{"formula": "Yb2O2Te", "sg": "P-3m1", "case": "at 3 GPa", "xc": "r2SCAN", "volume [Å³ per atom]": 17.4}
{"formula": "PuAl2", "sg": "Cmmm", "xc": "PET-OMat-S (machine-learned potential)", "remark": "doubtful: it relaxed to a cell whose proportions differ from the given one's by over 8%", "volume [Å³ per atom]": 20.4}
{"formula": "BaSrLi2Sb2", "sg": "P-3m1", "xc": "PBEsol", "formation energy [eV per atom]": -0.97}
{"formula": "IrNi2AgO6", "sg": "R3", "xc": "SevenNet-0 (machine-learned potential)", "lowest optical phonon at the zone centre (negative if imaginary) [cm⁻¹]": 75.24}